Relaxed structures from a DFT study of these cases:
- a 2-atom Nb cluster on bare α-Al2O3(0001)
- a single Nb adatom on bare α-Al2O3(0001)
- a 3-atom Nb cluster on bare α-Al2O3(0001)
- a 4-atom Nb cluster on bare α-Al2O3(0001)
- a 5-atom Nb cluster on bare α-Al2O3(0001)
- a 6-atom Nb cluster on bare α-Al2O3(0001)

They can include metastable forms and reference structures, such as a clean host or a free molecule. Learned potentials proposed many of the starting structures, and made any amorphous part.

A slab (Al56Nb2O84, net moment 4 μB), relaxed in r2SCAN+rVV10 with the first 35 atoms held:
142
Lattice="12.5758 0 0 -6.2879 10.891 0 0 0 25.3" pbc="T T F"
Al 0.001 0 2
Al 8.085 1.556 2
Al 3.594 3.112 2
Al -0.897 4.668 2
Al 7.187 6.224 2
Al 2.696 7.78 2
Al -1.796 9.336 2
O 11.002 0.59 2.137
O 1.299 1.069 2.137
O 3.871 1.453 2.137
O 6.511 2.146 2.137
O 9.383 2.625 2.137
O -0.621 3.009 2.137
O 2.019 3.702 2.137
O 4.892 4.181 2.137
O 7.464 4.565 2.137
O -2.472 5.258 2.137
O 0.401 5.737 2.137
O 2.972 6.121 2.137
O 5.612 6.814 2.137
O -4.091 7.293 2.137
O -1.519 7.677 2.137
O 1.121 8.369 2.137
O 3.994 8.848 2.137
O 6.565 9.233 2.137
O -3.37 9.925 2.137
O -0.498 10.404 2.137
O 2.074 10.789 2.137
Al 5.39 1.038 3.002
Al 0.899 2.593 3.002
Al 8.984 4.149 3.002
Al 4.492 5.705 3.002
Al 0.001 7.261 3.002
Al -4.49 8.817 3.002
Al 3.594 10.373 3.002
Al 2.692 0.522 3.28
Al 10.785 2.079 3.285
Al 6.288 3.635 3.29
Al 1.795 5.182 3.289
Al -2.695 6.737 3.282
Al 5.396 8.294 3.288
Al 0.897 9.857 3.271
O 4.279 0.075 4.25
O 6.807 0.567 4.282
O 9.591 0.936 4.277
O -0.226 1.603 4.295
O 2.296 2.118 4.282
O 5.103 2.496 4.292
O 7.868 3.186 4.277
O 10.385 3.671 4.283
O 0.609 4.034 4.278
O 3.381 4.739 4.296
O 5.892 5.238 4.296
O 8.697 5.6 4.286
O -1.113 6.279 4.282
O 1.398 6.776 4.279
O 4.202 7.179 4.311
O 6.971 7.838 4.287
O -3.095 8.332 4.256
O -0.28 8.71 4.254
O 2.49 9.391 4.285
O 4.991 9.899 4.286
O -4.778 10.267 4.272
Al -1.801 9.337 5.068
Al 8.086 1.592 5.172
Al 3.581 3.115 5.195
Al -0.893 4.654 5.189
Al 7.197 6.226 5.199
Al 2.668 7.76 5.181
Al -6.265 10.876 5.194
Al 3.607 10.381 5.499
Al 5.386 1.069 5.603
Al 0.894 2.592 5.598
Al 8.989 4.165 5.599
Al 4.503 5.71 5.612
Al -0.012 7.225 5.609
Al -4.499 8.807 5.618
O -1.526 7.896 6.429
O 1.295 8.261 6.439
O -3.178 9.84 6.403
O -0.675 10.293 6.382
O 8.409 0.078 6.476
O 11.111 0.443 6.536
O 1.102 0.967 6.481
O 3.869 1.654 6.473
O 6.714 2.023 6.48
O 9.196 2.538 6.474
O -0.615 3.207 6.488
O 2.193 3.584 6.497
O 4.717 4.079 6.504
O 7.483 4.773 6.507
O -2.29 5.151 6.491
O 0.224 5.61 6.458
O 2.984 6.361 6.494
O 5.793 6.717 6.512
O 8.325 7.191 6.484
O 6.564 9.447 6.458
O 3.782 8.875 6.614
Al 0.875 9.854 7.277
Al 2.693 0.503 7.466
Al 10.783 2.091 7.516
Al 6.287 3.613 7.521
Al 1.78 5.193 7.509
Al -2.658 6.751 7.495
Al -1.816 9.346 7.539
Al 5.455 8.299 7.562
Al 8.079 1.576 7.769
Al 3.623 3.079 7.788
Al -0.88 4.706 7.781
Al 7.219 6.25 7.791
Al 2.646 7.75 7.811
Al -6.242 10.857 7.807
Al 3.629 10.342 8.163
O 6.922 0.407 8.567
O 9.591 1.095 8.577
O -0.379 1.517 8.621
O 2.49 1.97 8.64
O 5.135 2.616 8.647
O -2.01 3.576 8.639
O 0.628 4.241 8.646
O 3.206 4.629 8.631
O 6.081 5.12 8.646
O -1.247 6.25 8.607
O 1.498 6.685 8.626
O 4.201 7.36 8.645
O -2.874 8.316 8.628
O -0.3 8.915 8.562
O 2.229 9.348 8.623
O 5.18 9.777 8.633
O -4.712 10.421 8.589
O -2.126 10.807 8.591
O 7.698 3.079 8.66
O 8.743 5.832 8.653
O 6.864 7.776 8.655
Al 0.917 2.583 8.783
Al 8.992 4.165 8.794
Al 4.501 5.703 8.808
Al 5.387 1.017 9.283
Al -0.005 7.236 9.349
Al -4.471 8.835 9.253
Nb 0.703 9.853 10.236
Nb -1.713 9.371 10.259

A slab (Al56Nb2O84, net moment 2 μB), relaxed in r2SCAN+rVV10 with the first 35 atoms held:
142
Lattice="12.5758 0 0 -6.2879 10.891 0 0 0 25.3" pbc="T T F"
Al 0.001 0 2
Al 8.085 1.556 2
Al 3.594 3.112 2
Al -0.897 4.668 2
Al 7.187 6.224 2
Al 2.696 7.78 2
Al -1.796 9.336 2
O 11.002 0.59 2.137
O 1.299 1.069 2.137
O 3.871 1.453 2.137
O 6.511 2.146 2.137
O 9.383 2.625 2.137
O -0.621 3.009 2.137
O 2.019 3.702 2.137
O 4.892 4.181 2.137
O 7.464 4.565 2.137
O -2.472 5.258 2.137
O 0.401 5.737 2.137
O 2.972 6.121 2.137
O 5.612 6.814 2.137
O -4.091 7.293 2.137
O -1.519 7.677 2.137
O 1.121 8.369 2.137
O 3.994 8.848 2.137
O 6.565 9.233 2.137
O -3.37 9.925 2.137
O -0.498 10.404 2.137
O 2.074 10.789 2.137
Al 5.39 1.038 3.002
Al 0.899 2.593 3.002
Al 8.984 4.149 3.002
Al 4.492 5.705 3.002
Al 0.001 7.261 3.002
Al -4.49 8.817 3.002
Al 3.594 10.373 3.002
Al 2.69 0.517 3.284
Al 10.784 2.075 3.287
Al 6.293 3.637 3.277
Al 1.796 5.192 3.286
Al -2.694 6.74 3.285
Al 5.389 8.297 3.287
Al 0.901 9.847 3.285
O 4.279 0.058 4.29
O 6.795 0.564 4.281
O 9.606 0.93 4.277
O -0.205 1.615 4.288
O 2.32 2.107 4.3
O 5.092 2.481 4.28
O 7.865 3.158 4.285
O 10.387 3.667 4.285
O 0.616 4.04 4.287
O 3.37 4.739 4.271
O 5.889 5.227 4.267
O 8.698 5.598 4.27
O -1.109 6.293 4.279
O 1.394 6.796 4.275
O 4.203 7.163 4.283
O 6.971 7.845 4.275
O -3.093 8.337 4.278
O -0.295 8.733 4.298
O 2.48 9.4 4.283
O 4.997 9.896 4.287
O -4.778 10.27 4.284
Al 8.118 1.541 5.172
Al 3.586 3.148 5.168
Al -0.891 4.677 5.182
Al 7.184 6.225 5.154
Al 2.687 7.781 5.188
Al -1.823 9.318 5.194
Al -6.284 10.886 5.188
Al 5.391 1.028 5.491
Al 0.898 2.587 5.6
Al 9.003 4.15 5.604
Al 4.479 5.735 5.614
Al 0.006 7.266 5.596
Al -4.503 8.81 5.595
Al 3.607 10.359 5.597
O 4.697 4.067 6.42
O 7.461 4.772 6.418
O 2.954 6.343 6.449
O 8.383 0.107 6.474
O 11.175 0.478 6.494
O 1.125 0.968 6.496
O 6.636 2.017 6.493
O 9.174 2.517 6.483
O -0.614 3.211 6.49
O 2.215 3.568 6.476
O -2.276 5.153 6.452
O 0.223 5.645 6.483
O 5.807 6.693 6.464
O 8.301 7.189 6.465
O -1.507 7.902 6.485
O 1.29 8.27 6.488
O 3.814 8.747 6.491
O 6.571 9.431 6.492
O -3.202 9.801 6.477
O -0.679 10.393 6.546
O 3.986 1.615 6.59
Al 6.278 3.672 7.286
Al 2.675 0.494 7.534
Al 10.77 2.091 7.504
Al 1.821 5.201 7.493
Al -2.707 6.716 7.471
Al 5.379 8.251 7.509
Al 0.927 9.844 7.519
Al 7.184 6.209 7.734
Al 8.107 1.555 7.769
Al 3.59 3.168 7.794
Al -0.914 4.663 7.765
Al 2.727 7.747 7.781
Al -1.821 9.31 7.806
Al 6.274 10.879 7.769
Al 5.356 1.001 8.131
O 6.942 0.481 8.584
O -0.402 1.524 8.636
O 2.477 2.021 8.632
O 5.165 2.692 8.611
O 7.689 3.131 8.604
O -2.058 3.574 8.627
O 0.622 4.252 8.621
O 3.235 4.693 8.588
O 6.024 5.068 8.566
O 8.7 5.767 8.562
O -1.306 6.19 8.627
O 1.574 6.672 8.639
O 4.234 7.297 8.617
O 6.787 7.71 8.638
O -2.94 8.198 8.637
O -0.276 8.91 8.628
O 2.311 9.291 8.641
O 5.169 9.765 8.643
O -2.208 10.85 8.616
O 9.603 1.137 8.653
O -4.789 10.456 8.651
Al 0.897 2.596 8.788
Al -0.001 7.253 8.777
Al -4.509 8.796 8.803
Al 3.601 10.365 8.795
Al 9.005 4.194 9.162
Al 4.466 5.714 9.317
Nb 6.31 3.712 10.238
Nb 5.354 4.782 11.832

A slab (Al56Nb2O84, net moment 4 μB), relaxed in PBEsol with the first 35 atoms held:
142
Lattice="12.5758 0 0 -6.2879 10.891 0 0 0 25.3" pbc="T T F"
Al 0.001 0 2
Al 8.085 1.556 2
Al 3.594 3.112 2
Al -0.897 4.668 2
Al 7.187 6.224 2
Al 2.696 7.78 2
Al -1.796 9.336 2
O 11.002 0.59 2.137
O 1.299 1.069 2.137
O 3.871 1.453 2.137
O 6.511 2.146 2.137
O 9.383 2.625 2.137
O -0.621 3.009 2.137
O 2.019 3.702 2.137
O 4.892 4.181 2.137
O 7.464 4.565 2.137
O -2.472 5.258 2.137
O 0.401 5.737 2.137
O 2.972 6.121 2.137
O 5.612 6.814 2.137
O -4.091 7.293 2.137
O -1.519 7.677 2.137
O 1.121 8.369 2.137
O 3.994 8.848 2.137
O 6.565 9.233 2.137
O -3.37 9.925 2.137
O -0.498 10.404 2.137
O 2.074 10.789 2.137
Al 5.39 1.038 3.002
Al 0.899 2.593 3.002
Al 8.984 4.149 3.002
Al 4.492 5.705 3.002
Al 0.001 7.261 3.002
Al -4.49 8.817 3.002
Al 3.594 10.373 3.002
Al 2.691 0.522 3.292
Al 10.785 2.079 3.296
Al 6.287 3.635 3.302
Al 1.795 5.182 3.301
Al -2.694 6.736 3.294
Al 5.396 8.294 3.301
Al 0.897 9.857 3.283
O 4.278 0.078 4.258
O 6.807 0.566 4.291
O 9.592 0.937 4.285
O -0.227 1.604 4.305
O 2.295 2.116 4.292
O 5.105 2.498 4.302
O 7.868 3.189 4.287
O 10.385 3.669 4.293
O 0.612 4.033 4.287
O 3.38 4.739 4.308
O 5.892 5.236 4.308
O 8.699 5.599 4.296
O -1.114 6.279 4.292
O 1.399 6.774 4.289
O 4.205 7.179 4.323
O 6.969 7.838 4.298
O -3.097 8.33 4.265
O -0.276 8.708 4.263
O 2.488 9.392 4.293
O 4.99 9.897 4.294
O -4.778 10.267 4.282
Al -1.802 9.337 5.077
Al 8.086 1.593 5.185
Al 3.581 3.114 5.211
Al -0.891 4.654 5.204
Al 7.199 6.226 5.215
Al 2.669 7.761 5.196
Al -6.267 10.875 5.209
Al 3.607 10.38 5.509
Al 5.386 1.07 5.616
Al 0.895 2.592 5.61
Al 8.99 4.165 5.612
Al 4.504 5.709 5.626
Al -0.013 7.225 5.623
Al -4.501 8.807 5.634
O -1.526 7.897 6.447
O -3.18 9.844 6.417
O -0.676 10.291 6.392
O 8.41 0.079 6.493
O 1.101 0.969 6.503
O 3.868 1.654 6.491
O 6.716 2.022 6.5
O 9.198 2.541 6.496
O -0.612 3.205 6.51
O 2.19 3.581 6.521
O 4.719 4.08 6.529
O 7.488 4.769 6.534
O -2.29 5.151 6.514
O 0.225 5.608 6.475
O 2.985 6.358 6.518
O 5.791 6.716 6.538
O 8.325 7.191 6.503
O 1.296 8.259 6.459
O 6.56 9.447 6.477
O 11.108 0.443 6.554
O 3.778 8.876 6.636
Al 0.873 9.856 7.294
Al 2.694 0.501 7.493
Al 10.782 2.091 7.544
Al 1.779 5.194 7.539
Al -2.654 6.755 7.525
Al 6.288 3.608 7.553
Al 5.456 8.301 7.594
Al -1.818 9.351 7.556
Al 8.076 1.573 7.795
Al 3.627 3.074 7.817
Al -0.878 4.71 7.809
Al 7.222 6.254 7.822
Al 2.642 7.75 7.841
Al -6.244 10.854 7.835
Al 3.628 10.346 8.171
O 6.918 0.395 8.595
O 9.591 1.099 8.611
O -1.245 6.255 8.638
O -0.298 8.925 8.593
O -4.711 10.424 8.62
O -2.131 10.803 8.622
O -0.39 1.511 8.655
O 2.499 1.96 8.675
O 5.139 2.612 8.685
O 7.691 3.071 8.697
O -2.001 3.571 8.672
O 0.63 4.251 8.683
O 3.198 4.623 8.665
O 6.092 5.114 8.683
O 8.748 5.845 8.69
O 1.497 6.683 8.664
O 4.201 7.371 8.681
O 6.864 7.78 8.694
O -2.865 8.314 8.658
O 2.221 9.353 8.657
O 5.177 9.776 8.671
Al 0.918 2.582 8.756
Al 8.991 4.166 8.765
Al 4.503 5.702 8.785
Al 5.384 1.012 9.347
Al -4.463 8.841 9.301
Al -0.006 7.239 9.409
Nb 0.706 9.856 10.233
Nb -1.702 9.368 10.258

A slab (Al56Nb2O84, net moment 4 μB), relaxed in rev-vdW-DF2 with the first 35 atoms held:
142
Lattice="12.5758 0 0 -6.2879 10.891 0 0 0 25.3" pbc="T T F"
Al 0.001 0 2
Al 8.085 1.556 2
Al 3.594 3.112 2
Al -0.897 4.668 2
Al 7.187 6.224 2
Al 2.696 7.78 2
Al -1.796 9.336 2
O 11.002 0.59 2.137
O 1.299 1.069 2.137
O 3.871 1.453 2.137
O 6.511 2.146 2.137
O 9.383 2.625 2.137
O -0.621 3.009 2.137
O 2.019 3.702 2.137
O 4.892 4.181 2.137
O 7.464 4.565 2.137
O -2.472 5.258 2.137
O 0.401 5.737 2.137
O 2.972 6.121 2.137
O 5.612 6.814 2.137
O -4.091 7.293 2.137
O -1.519 7.677 2.137
O 1.121 8.369 2.137
O 3.994 8.848 2.137
O 6.565 9.233 2.137
O -3.37 9.925 2.137
O -0.498 10.404 2.137
O 2.074 10.789 2.137
Al 5.39 1.038 3.002
Al 0.899 2.593 3.002
Al 8.984 4.149 3.002
Al 4.492 5.705 3.002
Al 0.001 7.261 3.002
Al -4.49 8.817 3.002
Al 3.594 10.373 3.002
Al 2.691 0.522 3.299
Al 10.785 2.079 3.304
Al 6.287 3.635 3.31
Al 1.795 5.182 3.308
Al -2.695 6.736 3.302
Al 5.396 8.294 3.308
Al 0.897 9.857 3.291
O 4.278 0.077 4.269
O 6.807 0.565 4.301
O 9.593 0.937 4.296
O -0.227 1.604 4.314
O 2.297 2.116 4.302
O 5.105 2.498 4.312
O 7.866 3.188 4.297
O 10.385 3.669 4.302
O 0.611 4.035 4.297
O 3.378 4.74 4.315
O 5.892 5.235 4.315
O 8.698 5.601 4.306
O -1.115 6.28 4.301
O 1.399 6.773 4.297
O 4.204 7.181 4.331
O 6.97 7.838 4.307
O -3.094 8.33 4.277
O -0.277 8.71 4.274
O 2.487 9.392 4.305
O 4.992 9.896 4.306
O -4.776 10.268 4.29
Al -1.801 9.337 5.094
Al 8.087 1.592 5.197
Al 3.581 3.117 5.221
Al -0.894 4.654 5.214
Al 7.196 6.225 5.225
Al 2.669 7.76 5.206
Al -6.264 10.876 5.219
Al 3.608 10.38 5.531
Al 5.385 1.07 5.631
Al 0.895 2.593 5.631
Al 8.989 4.165 5.633
Al 4.503 5.71 5.645
Al -0.013 7.224 5.638
Al -4.498 8.805 5.648
O -3.179 9.842 6.441
O -0.675 10.293 6.418
O 8.406 0.078 6.512
O 1.105 0.966 6.518
O 3.867 1.651 6.513
O 6.712 2.024 6.52
O 9.198 2.536 6.511
O -0.618 3.206 6.525
O 2.194 3.587 6.536
O 4.719 4.078 6.542
O 7.479 4.771 6.547
O -2.289 5.155 6.529
O 0.227 5.609 6.495
O 2.981 6.358 6.532
O 5.793 6.72 6.549
O 8.329 7.19 6.524
O -1.524 7.895 6.471
O 1.294 8.26 6.478
O 6.563 9.445 6.494
O 11.114 0.447 6.573
O 3.784 8.872 6.656
Al 0.872 9.855 7.319
Al 2.694 0.502 7.513
Al -2.655 6.751 7.545
Al 10.782 2.093 7.558
Al 6.286 3.613 7.566
Al 1.781 5.192 7.554
Al 5.455 8.297 7.605
Al -1.817 9.348 7.589
Al 8.075 1.575 7.816
Al 3.625 3.078 7.836
Al -0.88 4.706 7.828
Al 7.22 6.25 7.839
Al 2.643 7.745 7.859
Al -6.239 10.857 7.852
Al 3.631 10.342 8.229
O 6.917 0.399 8.627
O 9.59 1.101 8.639
O -0.296 8.917 8.632
O -4.711 10.424 8.649
O -0.385 1.514 8.684
O 2.496 1.967 8.706
O 5.136 2.619 8.707
O 7.694 3.074 8.726
O -2.005 3.573 8.703
O 0.628 4.243 8.71
O 3.203 4.626 8.696
O 6.086 5.118 8.711
O 8.743 5.836 8.719
O -1.247 6.249 8.666
O 1.498 6.681 8.688
O 4.2 7.365 8.711
O 6.861 7.774 8.716
O -2.871 8.315 8.692
O 2.225 9.347 8.684
O 5.186 9.775 8.697
O -2.125 10.806 8.654
Al 0.917 2.58 8.871
Al 8.992 4.164 8.882
Al 4.501 5.703 8.894
Al -4.474 8.838 9.336
Al 5.383 1.024 9.379
Al -0.005 7.227 9.442
Nb -1.706 9.368 10.317
Nb 0.715 9.862 10.292

A slab (Al56Nb2O84, net moment 2 μB), relaxed in PBEsol with the first 35 atoms held:
142
Lattice="12.5758 0 0 -6.2879 10.891 0 0 0 25.3" pbc="T T F"
Al 0.001 0 2
Al 8.085 1.556 2
Al 3.594 3.112 2
Al -0.897 4.668 2
Al 7.187 6.224 2
Al 2.696 7.78 2
Al -1.796 9.336 2
O 11.002 0.59 2.137
O 1.299 1.069 2.137
O 3.871 1.453 2.137
O 6.511 2.146 2.137
O 9.383 2.625 2.137
O -0.621 3.009 2.137
O 2.019 3.702 2.137
O 4.892 4.181 2.137
O 7.464 4.565 2.137
O -2.472 5.258 2.137
O 0.401 5.737 2.137
O 2.972 6.121 2.137
O 5.612 6.814 2.137
O -4.091 7.293 2.137
O -1.519 7.677 2.137
O 1.121 8.369 2.137
O 3.994 8.848 2.137
O 6.565 9.233 2.137
O -3.37 9.925 2.137
O -0.498 10.404 2.137
O 2.074 10.789 2.137
Al 5.39 1.038 3.002
Al 0.899 2.593 3.002
Al 8.984 4.149 3.002
Al 4.492 5.705 3.002
Al 0.001 7.261 3.002
Al -4.49 8.817 3.002
Al 3.594 10.373 3.002
Al 2.689 0.517 3.295
Al 10.784 2.076 3.298
Al 6.293 3.637 3.288
Al 1.796 5.192 3.298
Al -2.694 6.74 3.296
Al 5.388 8.297 3.298
Al 0.901 9.847 3.295
O 4.276 0.058 4.297
O 6.795 0.56 4.287
O 9.609 0.928 4.286
O -0.208 1.618 4.299
O 2.317 2.106 4.312
O 5.094 2.482 4.286
O 7.865 3.159 4.293
O 10.389 3.666 4.295
O 0.618 4.041 4.301
O 3.368 4.739 4.281
O 5.887 5.225 4.276
O 8.701 5.598 4.279
O -1.109 6.295 4.289
O 1.393 6.793 4.285
O 4.204 7.163 4.293
O 6.97 7.848 4.282
O -3.094 8.336 4.287
O -0.293 8.733 4.308
O 2.48 9.4 4.294
O 4.998 9.894 4.297
O -4.776 10.271 4.293
Al 8.117 1.541 5.182
Al 3.587 3.145 5.184
Al -0.892 4.679 5.2
Al 7.184 6.225 5.164
Al 2.687 7.779 5.202
Al -1.821 9.319 5.208
Al -6.284 10.888 5.203
Al 5.389 1.028 5.5
Al 0.896 2.591 5.614
Al 9.005 4.149 5.617
Al 4.48 5.732 5.629
Al 0.007 7.265 5.608
Al -4.502 8.812 5.605
Al 3.607 10.358 5.609
O 4.695 4.065 6.437
O 7.462 4.772 6.429
O 8.384 0.102 6.494
O 11.172 0.478 6.516
O 1.123 0.974 6.517
O 6.639 2.011 6.502
O 9.176 2.513 6.496
O -0.616 3.211 6.52
O 2.211 3.573 6.506
O -2.275 5.154 6.469
O 0.223 5.649 6.511
O 2.954 6.341 6.469
O 5.808 6.692 6.48
O 8.303 7.193 6.482
O -1.505 7.901 6.505
O 1.289 8.266 6.511
O 3.815 8.748 6.513
O 6.575 9.43 6.513
O -3.204 9.803 6.497
O 3.981 1.617 6.599
O -0.679 10.393 6.561
Al 6.281 3.664 7.304
Al 10.762 2.095 7.538
Al 1.825 5.201 7.532
Al -2.706 6.72 7.492
Al 5.38 8.249 7.534
Al 0.929 9.842 7.545
Al 2.678 0.499 7.559
Al 8.109 1.55 7.788
Al 3.594 3.174 7.824
Al -0.922 4.664 7.8
Al 7.182 6.204 7.753
Al 2.73 7.742 7.809
Al -1.821 9.313 7.832
Al 6.273 10.883 7.796
Al 5.361 0.995 8.141
O 6.947 0.476 8.615
O 5.167 2.686 8.635
O 7.693 3.126 8.616
O 3.244 4.697 8.643
O 6.028 5.047 8.582
O 8.701 5.784 8.587
O 4.239 7.298 8.647
O -2.211 10.853 8.648
O 9.602 1.144 8.689
O -0.415 1.524 8.673
O 2.487 2.019 8.665
O 10.502 3.58 8.675
O 0.62 4.264 8.661
O -1.318 6.191 8.664
O 1.585 6.666 8.681
O 6.778 7.7 8.672
O -2.933 8.196 8.668
O -0.275 8.921 8.66
O 2.304 9.283 8.676
O 5.181 9.756 8.677
O -4.787 10.47 8.684
Al 0.896 2.596 8.769
Al 0.001 7.253 8.751
Al -4.512 8.797 8.778
Al 3.604 10.361 8.776
Al 8.977 4.209 9.2
Al 4.492 5.722 9.369
Nb 6.316 3.7 10.249
Nb 5.742 5.015 11.813

A slab (Al56Nb2O84, net moment 2 μB), relaxed in rev-vdW-DF2 with the first 35 atoms held:
142
Lattice="12.5758 0 0 -6.2879 10.891 0 0 0 25.3" pbc="T T F"
Al 0.001 0 2
Al 8.085 1.556 2
Al 3.594 3.112 2
Al -0.897 4.668 2
Al 7.187 6.224 2
Al 2.696 7.78 2
Al -1.796 9.336 2
O 11.002 0.59 2.137
O 1.299 1.069 2.137
O 3.871 1.453 2.137
O 6.511 2.146 2.137
O 9.383 2.625 2.137
O -0.621 3.009 2.137
O 2.019 3.702 2.137
O 4.892 4.181 2.137
O 7.464 4.565 2.137
O -2.472 5.258 2.137
O 0.401 5.737 2.137
O 2.972 6.121 2.137
O 5.612 6.814 2.137
O -4.091 7.293 2.137
O -1.519 7.677 2.137
O 1.121 8.369 2.137
O 3.994 8.848 2.137
O 6.565 9.233 2.137
O -3.37 9.925 2.137
O -0.498 10.404 2.137
O 2.074 10.789 2.137
Al 5.39 1.038 3.002
Al 0.899 2.593 3.002
Al 8.984 4.149 3.002
Al 4.492 5.705 3.002
Al 0.001 7.261 3.002
Al -4.49 8.817 3.002
Al 3.594 10.373 3.002
Al 2.69 0.517 3.303
Al 10.784 2.075 3.306
Al 6.293 3.637 3.296
Al 1.796 5.192 3.306
Al -2.694 6.74 3.303
Al 5.388 8.298 3.306
Al 0.901 9.847 3.303
O 4.276 0.057 4.308
O 6.795 0.56 4.298
O 9.608 0.931 4.296
O -0.207 1.618 4.308
O 2.319 2.105 4.321
O 5.094 2.483 4.298
O 7.864 3.158 4.304
O 10.389 3.666 4.304
O 0.618 4.042 4.308
O 3.369 4.74 4.29
O 5.889 5.224 4.286
O 8.7 5.598 4.288
O -1.11 6.294 4.299
O 1.394 6.793 4.295
O 4.205 7.163 4.302
O 6.968 7.846 4.293
O -3.094 8.335 4.295
O -0.293 8.734 4.318
O 2.478 9.4 4.302
O 4.998 9.894 4.306
O -4.777 10.271 4.302
Al 8.116 1.54 5.196
Al 3.586 3.147 5.195
Al -0.89 4.677 5.21
Al 7.185 6.225 5.179
Al 2.688 7.782 5.213
Al -1.824 9.317 5.218
Al -6.284 10.888 5.213
Al 5.389 1.028 5.52
Al 0.897 2.589 5.634
Al 9.005 4.149 5.631
Al 4.479 5.734 5.642
Al 0.007 7.265 5.63
Al -4.504 8.81 5.625
Al 3.608 10.36 5.629
O 8.381 0.104 6.51
O 11.176 0.484 6.532
O 1.126 0.968 6.533
O 6.64 2.016 6.523
O 9.18 2.514 6.518
O -0.617 3.211 6.533
O 2.214 3.575 6.52
O 4.697 4.067 6.457
O 7.462 4.771 6.452
O -2.276 5.155 6.491
O 0.226 5.643 6.526
O 2.953 6.339 6.489
O 5.806 6.693 6.503
O 8.303 7.189 6.5
O -1.51 7.9 6.522
O 1.292 8.271 6.527
O 3.817 8.746 6.527
O 6.567 9.43 6.53
O -3.203 9.804 6.512
O 3.978 1.614 6.622
O -0.676 10.39 6.583
Al 6.281 3.667 7.33
Al 1.822 5.201 7.545
Al -2.708 6.718 7.511
Al 5.38 8.254 7.549
Al 2.674 0.495 7.574
Al 10.768 2.094 7.552
Al 0.93 9.842 7.56
Al 8.111 1.553 7.812
Al 3.59 3.173 7.842
Al -0.916 4.664 7.818
Al 7.182 6.205 7.78
Al 2.728 7.747 7.826
Al 6.273 10.882 7.815
Al -1.822 9.308 7.85
Al 5.358 0.994 8.189
O 6.949 0.477 8.644
O 7.698 3.129 8.649
O 6.026 5.052 8.62
O 8.701 5.778 8.617
O 9.604 1.14 8.719
O -0.406 1.524 8.701
O 2.483 2.02 8.695
O 5.163 2.688 8.663
O -2.067 3.579 8.698
O 0.621 4.258 8.691
O 3.241 4.695 8.667
O -1.31 6.191 8.692
O 1.58 6.671 8.706
O 4.236 7.303 8.673
O 6.781 7.704 8.701
O -2.937 8.197 8.699
O -0.276 8.916 8.689
O 2.307 9.287 8.704
O 5.175 9.763 8.707
O -4.79 10.462 8.712
O -2.215 10.847 8.677
Al 0.898 2.596 8.876
Al 0 7.254 8.864
Al -4.511 8.796 8.882
Al 3.602 10.363 8.883
Al 8.988 4.204 9.242
Al 4.484 5.726 9.394
Nb 6.313 3.691 10.306
Nb 5.684 5.002 11.879
